Calculated properties

amorphous In2O3, O atom (bonded to 3 In; 3.43 Å from the defect) at an O vacancy holding two H (charge +2; as one H on metal and a hydroxyl; the missing O was bonded to 4 In; nearest metals In at 1.9 Å, In at 2.2 Å, In at 2.3 Å, In at 2.5 Å and In at 3.7 Å); HSE06 on r2SCAN geometries (remark: such values missed their lab check; a learned potential made the glass); C_Q(¹⁷O) 5.22 MHz
HF on the (001) face of fluorinated monoclinic HfO2 with 7.6 bridging F/nm², coverage 0.95 per nm², reacted: split into F (on Hf) and H (on O), 1 F-H bond opened; r2SCAN+rVV10 (remark: one of several forms of this termination; the surface is metastable, as it has a lower form); shortest F-Hf bond length between adsorbate and surface 1.92 Å; shortest H-O bond length between adsorbate and surface 0.96 Å
amorphous mixed oxide of indium, gallium and zinc in the atomic proportions 2:1:2, Ga atom (bonded to 4 O; 3.10 Å from the defect) at interstitial H (charge -1; as a hydroxyl; nearest metals Zn at 2.5 Å, In at 2.6 Å, Ga at 2.6 Å, Zn at 2.6 Å and Zn at 2.7 Å); r2SCAN (remark: not checked against measurements; a learned potential made the glass; it may ionize in a larger cell; metals trap two of the electrons, and in HSE06 such forms are almost never as stable as charge +1; without the cell's charged background, about 0.2 eV higher per unit of positive charge; with the core hole its sign may differ); initial-state ΔBE(Ga 1s) vs. the Ga mean in the defect-free film 0.00 eV; initial-state gallium 1s core-electron binding energy minus that of the same atom without the defect 0.02 eV
Al(hfac)(CH3)2 adsorbed on Rh(211), hfac: hexafluoroacetylacetonate; detailed balance with unit sticking on optB88-vdW//rev-vdW-DF2 (remark: the same calculation in rev-vdW-DF2 missed its lab check on binding energies; some starts fell apart, so it may be short-lived); log10(k_des/s⁻¹) at 200 °C -8.0; log10(k_des/s⁻¹) at 300 °C -3.1; log10(k_des/s⁻¹) at 400 °C 0.2
amorphous mixed oxide of indium, gallium and zinc in the atomic proportions 1:2:1, Zn atom (bonded to 4 O at 1.91 to 1.99 Å), no defects, quench #4; LAK on r2SCAN geometries (remark: such values missed their lab check; a learned potential made the glass); ⁶⁷Zn quadrupolar coupling constant C_Q 17.7 MHz
wurtzite GaN, vacancy on the N sublattice, charge +1, atom: N with 4 Ga at 1.92 to 1.98 Å, 3.2 Å from the defect; r2SCAN (remark: the vacancy's electrons may be shared out unevenly); ground-state Bader charge of N -1.60 e; change in N Bader charge relative to the perfect crystal 0.01 e
gaseous MgCl, name: magnesium monochloride; ωB97M-V//ωB97X-D3(BJ) (remark: not checked against measurements); vertical ionization energy 7.69 eV; adiabatic ionization energy 7.63 eV; vertical electron affinity 1.49 eV; adiabatic electron affinity EA_ad 1.62 eV; VDE of the anion 1.71 eV
splitting of chemisorbed RuCl2 into adsorbed RuCl and a chlorine adatom on Al-terminated RuAl(100); optB88-vdW//rev-vdW-DF2 (remark: this method puts whole depositions too far uphill); surface reaction energy ΔE, each adsorbate in its own cell -0.60 eV